Computed values

compound  symmetry  system  method  remark  result
cubic yttrium(III) oxide  Ia-3  bismuth atom occupying an yttrium lattice site, -3 charge state, spin-1/2, at the Y site with 6 O neighbors at an average distance of 2.28 Å, near-C1 symmetry  DD-PBE0 on HSE06 geometries  this charge is never the stable one  net unpaired spin on all bismuth atoms combined 0.49 electrons; net unpaired spin on all oxygen atoms combined 0.38 electrons; net unpaired spin on all yttrium atoms combined 0.13 electrons
silicon  -  selenium–bismuth defect pair (Se_Si–Bi_Si), charge state 0, total spin 1/2, approximate point group C3v  r2SCAN on HSE06 geometries  probably depends on the cell's size  net unpaired spin on all bismuth atoms combined 0.01 electrons; net unpaired spin on all selenium atoms combined 0.03 electrons; net unpaired spin on all silicon atoms combined 0.97 electrons